First-principles data

Q: What does r²SCAN and r²SCAN+rVV10 give for Mg2TeSe in I-42d, tetragonal (remark: signs depend on the cell's orientation)?
A: The linear EO (Pockels) coefficient r63 is 0.59 pm/V and the linear EO (Pockels) coefficient r41 is 0.59 pm/V.

Q: What does r2SCAN give for AgCuF6 in P312?
A: The heat of formation is -1.40 eV atom⁻¹.

Task: estimate the PBEsol+U result for Sc2CrVO6 in R3, rhombohedral.
Answer: frequency of the strongest IR mode 461 1/cm, integrated IR intensity (strongest peak) 3837 km/mol, ΣI_IR 10668 km/mol and frequency of the highest polar LO mode 697 1/cm

Task: estimate the r2SCAN result for BaRhF6 in Fm-3m, cubic.
Answer: V/N 22.6 Å3/atom

Task: estimate the r2SCAN result for CsAlF4 in P-62m (at 300 K).
Answer: median group speed of heat-carrying modes in the direction of poorest heat conduction 1.7 km s⁻¹ and median heat-carrier lifetime in the least thermally conductive direction 8.4 ps

Q: What does r²SCAN with spin–orbit coupling give for Mg6Bi2PN in Fm-3m, cubic (remark: The undoped crystal's own electrons and holes change the coefficient by 10 μV/K or more up to 10¹⁸ per cm³ at 600 K and up to 10¹⁹ at 900 K, and the second set's often at heavier doping and lower temperature too. Those values hang on the gap, and on giving electrons and holes the same relaxation time. r2SCAN usually makes a gap too narrow. HSE06 gives these bands a gap of 0.61 eV)?
A: The undoped Seebeck coefficient at 300 K is -199 μV/K, the undoped Seebeck coefficient at 600 K is -117 μV/K and the undoped Seebeck coefficient at 900 K is -131 μV/K.

Task: estimate the r2SCAN result for Pt5AlP in P4/mmm, tetragonal.
Answer: ρ(300 K) 21.0 μΩ·cm

Task: estimate the r²SCAN+rVV10 result for MoO2F2 in Cmcm, orthorhombic.
Answer: one-dimensional r.m.s. amplitude of vibration of molybdenum atoms at 0 K 0.035 Å, one-dimensional r.m.s. amplitude of vibration of oxygen atoms at 0 K 0.062 Å and one-dimensional r.m.s. amplitude of vibration of fluorine atoms at 0 K 0.064 Å